Calculations on diffusion of zinc along the Σ3 (112)[1-10] symmetrical tilt grain boundary in face-centered cubic rhodium with DFT-PBEsol (remark: the same calculation in r2SCAN missed its lab check; may depend on the cell's width) yield an activation energy in the easiest direction minus the bulk value of -1.17 eV and a ΔQ + E<sub>seg</sub> for the direction of lowest activation energy, with ΔQ = Q<sub>gb</sub> − Q<sub>bulk</sub> of -1.30 eV.